crystal, symmetry, case, theory, remark, result
organosilicate glass (SiCOH) with CH3/Si = 1 (Si₂₂C₂₂O₃₃H₆₆ model), -, "reaction Si-CH3 + HCl → Si-Cl + CH4 of one molecule with one Si-CH3 bond, attack at the Si of one SiO3C1 unit, 1.84 Å bond taken as typical, leaving C attached to 3 H and 1 Si at 109°, 112° and 112° to this bond", rev-vdW-DF2 on r²SCAN+rVV10 geometries, "barely checked against measurements; the glass is a bond-switching model; probably about 0.2 eV too low, to judge by coupled cluster on molecules", transition-state energy relative to the gas-phase molecule and pristine glass 1.63 eV; ETS − E(lowest state of the molecule beside the bond) 2.12 eV
CNH₂ on the Hf/N-terminated (100) surface of HfN, -, -, RPBE//rev-vdW-DF2, the same calculation in rev-vdW-DF2 missed its lab check; the program warned about an electronic state, formation energy w.r.t. CH₄(g) + NH₃(g) + H₂(g) 3.17 eV
missing O atom near the interface of amorphous Al₂O₃ with amorphous In₃GaZn₂O₈, -, "a-In₃GaZn₂O₈ side, 2.6 Å from interface 1, local coordination 3 In + 1 Zn", HISS, one site in one model; a metastable level in HSE06; the glass itself may hold the carrier; not converged with the cell's size; the same calculation in HSE06 missed its lab check, "E(+1/0) − EV, with EV of amorphous In₃GaZn₂O₈ 2.62 eV"
am-InGaZnO₄, -, O atom (of those within 4 Å) whose 1s level changes most at an O vacancy holding one H (charge +1), HSE06 ΔSCF on r²SCAN geometries, "not checked against measurements; a learned potential made the glass; without the cell's charged background, about 0.2 eV higher per unit of positive charge; some sites aren't minima in HSE06; some sites include a lasting rearrangement of the glass", "mean O 1s binding-energy shift of the 3 sites coordinated by 1 In and 3 Zn, referenced to the mean for O in the defect-free film 0.11 eV"
gas-phase reaction Sn(OiPr)2 → SnH(OiPr) + Me2CO, -, -, CCSD(T)//PBE0-D3(BJ), not checked against measurements, ΔrH(298 K) 142.7 kJ mol⁻¹
freestanding (011)-oriented monoclinic HfO₂ (P21/c) thin film with a thickness of 8 cation layers, -, each face with 3 extra O in peroxide form per 37 Å² surface cell, one-shot HSE06 on r²SCAN+rVV10 orbitals and geometries, not checked against measurements; the k-mesh can miss a band edge, ionization potential (IP) at the face with the higher vacuum level 8.18 eV; lower of the two faces' vacuum levels minus the valence band edge energy 6.95 eV; electron affinity χ on the side with the higher vacuum level 3.81 eV; EA (lower-vacuum-level face) 2.57 eV; calculated Eg (counting any surface states) 4.37 eV
4H-SiC, P63mc, "P on Si's site next to interstitial C, 4H polytype, charge -1, C1 but nearly Cs symmetry, local vibrational mode: the highest of 3, an asymmetric C-C-P stretch", r²SCAN, -, harmonic vibrational frequency shift on substituting ¹³C for the defect's ¹²C -36.1 1/cm; ¹²C→¹³C isotope shift of the harmonic frequency for one C atom 1.45 Å from the defect's C -14.2 1/cm
sinoite (disilicon dinitride oxide), -, "Zn dopant on a Si site, charge 0, spin 1, about C1 symmetry, nucleus: N with 2 Si at 1.66 to 1.67 Å and 1 Zn at 1.92 Å, 3.03 Å from the atom with the most spin", HSE06, -, ¹⁴N HFC principal value Aii (lowest in magnitude) 4.93 MHz; intermediate-magnitude principal value of the ¹⁴N hyperfine tensor 5.05 MHz; A(¹⁴N) principal value (largest in magnitude) 9.93 MHz; core polarisation term of the ¹⁴N isotropic HFCC -1.50 MHz
gas-phase abstraction Si(CH3)3(N(CH3)2) + CH3 → Si(CH3)3(N(CH2)(CH3)) + CH4, -, -, ωB97M-V//ωB97X-D3(BJ), -, reaction enthalpy ΔHr (298 K) -61.6 kJ mol⁻¹; ΔG of reaction at 100 °C and 1 bar -62.0 kJ mol⁻¹; ΔG of reaction at 200 °C and 1 bar -62.1 kJ mol⁻¹; ΔG of reaction at 300 °C and 1 bar -62.1 kJ mol⁻¹; ΔG of reaction at 400 °C and 1 bar -62.1 kJ mol⁻¹
gas-phase ion-pair formation e⁻ + BMe2Cl → BMe2⁺ + Cl⁻ + e⁻, -, -, PBE0-D3(BJ)//ωB97X-D3(BJ), not checked against measurements, thermodynamic threshold energy at 0 K 7.83 eV
OH⁺ + WF + 2e⁻ fragmentation channel of gas-phase WF(OH) under electron impact, -, -, CCSD(T)//ωB97X-D3(BJ), not checked against measurements; a ground state's spin is unsure, thermodynamic threshold energy at 0 K 18.34 eV
RuAl(110) (clean surface), -, "surface Ru atom (bonded to 6 Al and 4 Ru, and to N of the adsorbate; 0.1 Å above the adsorbate-free surface's top heavy atom) beside intact adsorbed pyridine, coverage = 1.00/nm2", r²SCAN+rVV10, -, minimum Ru–Al bond length 2.57 Å; max. Ru-Al bond distance 2.66 Å; shortest Ru–Ru bond 2.96 Å; longest Ru–Ru bond length 3.08 Å; Ru–N bond length to the adsorbate 2.19 Å
pair of neutral Nb and Ba atoms in vacuum, -, "lowest state found, head-on (180° c.m. scattering), c.m. energies", scalar-relativistic MP2, not checked against measurements, internuclear separation at closest approach for E = 1 eV 2.081 Å; internuclear separation at closest approach for E = 3 eV 1.966 Å; internuclear separation at closest approach for E = 10 eV 1.768 Å; internuclear separation at closest approach for E = 30 eV 1.537 Å; internuclear separation at closest approach for E = 100 eV 1.250 Å; internuclear separation at closest approach for E = 300 eV 0.977 Å
gas-phase ion-pair production with cation rearrangement (e⁻ + RuH₂(PF₃)₃ → RuH₂(PF₃)₂⁺ + PF₃⁻ + e⁻), -, -, r²SCAN-D4//ωB97X-D3(BJ), not checked against measurements, thermodynamic threshold energy at 0 K 10.38 eV
clean Si(001)-2×1, -, "reaction GeH4(g) → GeH3* + H* (dissociative adsorption; GeH3 goes to the Ge atom and H to the Si atom) at the two atoms of one dimer (bare Si and bare Ge), 2.36 nm² cell", r²SCAN+rVV10, this method missed its lab check on barriers, "activation energy from the adsorbed state 0.45 eV; ΔE‡ measured from the infinitely separated reactants -0.09 eV; backward reaction barrier 2.01 eV; energetic span δE, max(Ej − Ei) with state j after state i 0.45 eV"
the gas-phase ligand exchange WCl6 + BH3 → WHCl5 + BH2Cl, -, -, r²SCAN-D4 on a saddle from the learned potential OrbMol-v2, not checked against measurements; DFT didn't confirm this saddle, electronic energy of the transition state for step 2 of 2 on the singlet pathway relative to the separated reactants -27.2 kJ mol⁻¹
Al(CH₃)F₂(ads) on W(110), -, -, detailed balance with unit sticking on r²SCAN+rVV10//rev-vdW-DF2, "the same calculation in rev-vdW-DF2 missed its lab check on binding energies; some starts fell apart, so it may be short-lived", log10 k_des(200 °C) in s⁻¹ -5.9; log10 k_des(300 °C) in s⁻¹ -1.9; log10 k_des(400 °C) in s⁻¹ 0.9
Al2Ti, Cmmm, "Ti on Al's site paired with one Al vacancy, with the a axis shorter than b", PBEsol + transition-state theory with r²SCAN vibrations, the same calculation in r2SCAN missed its lab check on diffusion in compounds, "log10 Dd ∥ b (defect diffusivity in cm²/s, T = 300 °C) -17.0"
β-Si3N4, P63/m, "interstitial Ti, charge +1, spin 3/2, about S6 symmetry", PBEsol on HSE06 geometries, -, total net spin on nitrogen atoms 0.43 electrons; total net spin on silicon atoms 0.31 electrons; total net spin on titanium atoms 2.26 electrons
B-substituted wurtzite AlN (25% of all cation sites) with substitution limited to every second c-plane cation layer, -, "relaxed lattice, Al₃₆B₁₂N₄₈ simulation cell", r²SCAN+rVV10, not checked against measurements, a-axis lattice parameter 3.009 Å; c 4.762 Å
"gas-to-solid reaction forming one Mo(s) from MoCl₄(g) and 4/3 NH₃(g), with 2/3 N₂(g) and 4 HCl(g) as by-products", -, -, RPBE//rev-vdW-DF2, "this method missed its lab check, putting depositions too far uphill", "electronic energy of reaction 1.76 eV; Gibbs reaction energy at 200 °C, all gases at 1 bar each 0.06 eV; Gibbs reaction energy at 300 °C, all gases at 1 bar each -0.22 eV; Gibbs reaction energy at 400 °C, all gases at 1 bar each -0.50 eV"
gas-phase ligand-exchange reaction NbBr₅ + SiH₃N(CH₃)₂ → Nb(N(CH₃)₂)Br₄ + SiH₃Br, -, -, transition-state theory with Eckart tunneling on PW6B95-D3(BJ)//ωB97X-D3(BJ), not checked against measurements, common logarithm of the high-pressure limiting rate coefficient in cm³ molecule⁻¹ s⁻¹ at 100 °C -19.5; common logarithm of the high-pressure limiting rate coefficient in cm³ molecule⁻¹ s⁻¹ at 200 °C -18.9; common logarithm of the high-pressure limiting rate coefficient in cm³ molecule⁻¹ s⁻¹ at 300 °C -18.4; common logarithm of the high-pressure limiting rate coefficient in cm³ molecule⁻¹ s⁻¹ at 400 °C -18.1
CH3NCHO adsorbed on Cu(111), -, -, rev-vdW-DF2, -, nearest-neighbour N_ads–Cu_surf distance 1.97 Å; nearest-neighbour O_ads–Cu_surf distance 1.97 Å; d_max(C-H) within the adsorbate 1.11 Å; d_max(C-N) within the adsorbate 1.46 Å; d(C–O) in the adsorbate 1.27 Å
pre-reactive complex of HCl and Si(O)(OSiH₃)₂ leading to SiCl(OH)(OSiH₃)₂ in the gas phase, -, "singlet; second reactant: a molecular model of a silanone, which is an Si=O; surface modeled: silica", ωB97M-V//ωB97X-D3(BJ), not checked against measurements, "enthalpy minus the summed enthalpies of the isolated reactants, all at 298 K -39.0 kJ mol⁻¹"